r²SCAN+U+rVV10 predicts that rhombohedral CrF3·3H2O (R3m) has an electron eff. mass (ab plane) of 4.1 m_e and a c-axis electron effective mass of 6.0 m_e.
r2SCAN gives orthorhombic InSc3Cu3Ba3O12 (I222) an a-axis electron effective mass of 2.1 m_e, a me*[010] of 5.9 m_e and a c-axis electron effective mass of 6.0 m_e.